Computed values

compound & symmetry & system & functional & remark & result & experimental value \\
\hline
HfNi$_{6}$Zn & P$\bar{6}$m2, no. 187 & - & hybrid DFT (HSE06) & doubtful & bulk modulus 165 GPa & - \\
BaSrBiF$_{2}$ & I4mm, no. 107 & neutral V$_{Ba}$ center, 25 atoms per supercell, pure elements as reference & DFT-PBEsol & - & formation energy 3.7 eV & - \\
RhNi$_{4}$ & I4/m, no. 87 & - & hybrid DFT (HSE06) & doubtful: it includes the strain energy of another functional's geometry & formation energy -0.1 eV per atom & - \\
Fe2GaSi & P4/mmm & Zn substituting for Si, 1 in 8 & DFT-PBEsol & - & density of states within about 0.4 eV of the Fermi level 0.910 states/eV per atom; spin polarisation near the Fermi level -22.34 %; largest spin moment on one atom 0.268 μB & - \\
WMo3Se6Te2 & Pm & - & DD-PBE0 & - & computed widest gap near the Fermi level 1.030 eV; computed gap between filled and empty levels 1.030 eV & - \\
CrB$_{2}$ (11$\bar{2}$0) & R$\bar{3}$m, no. 166 & thickness t = 4.3 Å & hybrid DFT (HSE06) & - & work function 5.2 eV & CrB2 (P6/mmm): work function 3.2 eV (298 K) \\
Y$_{2}$PdGe$_{2}$ (100) & P4/mbm, no. 127 & thickness t = 13.5 Å & r2SCAN+SOC & - & density of states within about 0.2 eV of the Fermi level 0.538 states/eV per atom & - \\
MgScPdNi & F$\bar{4}$3m, no. 216 & neutral Pd$_{Sc}$ center, supercell of 32 atoms & DFT (r2SCAN) & - & density of states within about 0.4 eV of the Fermi level 0.552 states/eV per atom & - \\
BaY$_{3}$Ru (001) & Pmma, no. 51 & thickness t = 6.6 Å & HISS & - & work function 2.6 eV & - \\
breyite (CaSiO$_{3}$) & - & Cu$_{Ca}$ center (site 3 of 3), 1 of 6 replaced & r2SCAN+D3(BJ)-ATM & - & substitution energy 7.0 eV & - \\
CdI2-type SnSe$_{2}$ & - & Sc$_{Sn}$ center, 1 of 9 replaced & rVV10 & - & computed gap between filled and empty levels 0.000 eV & - \\
VW$_{2}$GeSi$_{5}$ (100) & Fmm2, no. 42 & thickness t = 6.8 Å & DFT-PBEsol & - & density of states within about 0.2 eV of the Fermi level 0.651 states/eV per atom; spin polarisation near the Fermi level -3.81 %; largest spin moment on one atom 1.252 μB & - \\
In$_{3}$N$_{2}$As & P3m1, no. 156 & Sn$_{In}$ center (site 1 of 6), 1 of 18 replaced & DFT (r2SCAN) & - & lattice constant a 3.779 Å; lattice constant c 18.78 Å; mean distance from the doped site to its nearest neighbour 2.132 Å; change in volume per atom 0.528 % & - \\
La$_{2}$RuSi & R3m, no. 160 & - & SG4 & doubtful: the average over energy may be far from the value at the Fermi level itself, and can even change the other way & density of states within about 0.4 eV of the Fermi level 1.095 states/eV per atom & - \\
pseudobrookite-type MgTi$_{2}$O$_{5}$ & - & In$_{Mg}$ center, 1 of 6 replaced & r2SCAN+rVV10 & doubtful: it includes the strain energy of another functional's geometry & substitution energy 3.9 eV & - \\
Pb$_{3}$SnSSe$_{3}$ & P1, no. 1 & neutral S$_{Pb}$ center (site 2 of 3), 32 atoms per supercell, pure elements as reference & DFT-PBEsol & - & formation energy 2.2 eV & - \\
CuAuAl$_{2}$Se$_{4}$ & I$\bar{4}$, no. 82 & - & DFT (r2SCAN) & - & volume 23 Å³ per atom & - \\
HfW2MoSi7As & Amm2 & close pair & DFT-PBEsol & doubtful: the reference from which the result counts may be unsound & interaction energy of the pair (negative for attraction) 0.020 eV & - \\
Ba$_{2}$SrIn$_{2}$AsP$_{3}$ & Cm, no. 8 & - & hybrid DFT (HSE06) & - & density 4.888 g/cm³; mean distance to the nearest neighbour 2.789 Å; lattice constant a 16.46 Å; lattice constant b 4.265 Å; lattice constant c 7.775 Å; β of the conventional cell 109.0 ° & - \\
CaMgCu & P$\bar{6}$2m, no. 189 & - & hybrid DFT (HSE06) & doubtful: it includes the strain energy of another functional's geometry & formation energy -0.1 eV per atom & - \\
Sn5CdTe3Se3 & P1 & - & DFT (r2SCAN) & - & density 6.026 g/cm³; mean distance to the nearest neighbour 2.833 Å; lattice constant a 7.513 Å; lattice constant b 7.529 Å; lattice constant c 7.930 Å; mean distance from Se to its 6 nearest neighbours 3.086 Å & - \\
BaAu$_{2}$GaAl & Cmme, no. 67 & - & DFT (r2SCAN) & - & density of states within about 0.4 eV of the Fermi level 0.521 states/eV per atom & - \\
KSmS2 & R-3m & - & DFT (r2SCAN) & - & density of states within about 0.4 eV of the Fermi level 0.740 states/eV per atom; spin polarisation near the Fermi level 99.26 %; largest spin moment on one atom 4.986 μB & - \\
Ga$_{8}$P$_{5}$Sb$_{3}$ & R3, no. 146 & neutral P$_{Sb}$ center, 32 atoms per supercell, pure elements as reference & SOGGA & doubtful: it includes the strain energy of another functional's geometry & formation energy -0.4 eV & - \\
ZrN & I4/mmm & under +1.6% of biaxial strain in the (001) plane & optB88-vdW & - & density of states within about 0.4 eV of the Fermi level 0.319 states/eV per atom & - \\
akimotoite (MgSiO$_{3}$) & - & Y$_{Mg}$ center, 1 of 8 replaced & DFT-PBEsol & - & substitution energy 2.9 eV & - \\
Ni$_{8}$Cu$_{3}$ & C2/m, no. 12 & - & DFT (r2SCAN) & - & density of states within about 0.4 eV of the Fermi level 1.074 states/eV per atom; spin polarisation near the Fermi level -69.24 %; largest spin moment on one atom 0.784 μB & - \\
CaCuBi & P$\bar{6}$2m, no. 189 & - & r2SCAN+D3(BJ)-ATM & - & volume 23 Å³ per atom & - \\
Hf$_{6}$C$_{5}$ & R$\bar{3}$m, no. 166 & Ti$_{Hf}$ center (site 2 of 3), 1 of 18 replaced & hybrid DFT (HSE06) & - & density of states within about 0.4 eV of the Fermi level 0.314 states/eV per atom & - \\
Sr$_{3}$NbAl$_{2}$O$_{9}$ & P$\bar{3}$m1, no. 164 & neutral Nb$_{Al}$ center, 45 atoms per supercell, pure elements as reference & PET-OMat-S (machine-learned potential) & - & formation energy -3.3 eV & - \\
Hf$_{2}$ZrIrN (110) & Cmcm, no. 63 & thickness t = 12.4 Å & r2SCAN+rVV10+SOC & - & work function 3.6 eV & - \\
CuMn$_{4}$GaSe$_{8}$ & I$\bar{4}$m2, no. 119 & neutral Ga$_{Mn}$ center, supercell of 28 atoms & HISS & - & net spin moment of the cell 28 μB; largest spin moment on one atom 4.376 μB & - \\